DFT results

With PET-OMAD-S (machine-learned potential), we obtain for Si₅Sn (I4̄m2) (+3.6% axial strain in the [110] direction) a volume of 22.4 Å³ per atom.